With ωB97M-V//ωB97X-D3(BJ), we obtain for the gas-phase dissociation SiI(NMe2)2⁺ → Si(NMe2)2⁺ + I (remark: not checked against measurements) an energy change on dissociation at 0 K of 3.20 eV. Calculations on the reaction RuO4 → RuO4* (with its Ru=O added across a bond of the surface's Si, which opens) on amorphous SiO₂ dried to 1.4 free OH per nm², with strained Si atoms exposed (1.45 nm² cell) with r2SCAN+rVV10 (remark: one patch of a glass that a learned potential made; the slab has a lower form) yield a d(Ru–O) of the new bond in the product of 2.00 Å and a d(O–Si) of the new bond in the product of 1.64 Å. Calculations on the gas-phase dissociation Si(vinyl)Cl3 → Si(vinyl)Cl2 + Cl with CCSD(T)//ωB97X-D3(BJ) (remark: not checked against measurements) yield a BDE(0 K) of 4.75 eV. Calculations on interstitial H in NiAl [Pm-3m] (most stable site, H next to 2 Ni) with DFT-r2SCAN yield a minimum H-Ni distance of 1.57 Å and a separation of the hydrogen atom from the closest ideal H-neighboring nickel lattice site of 1.43 Å.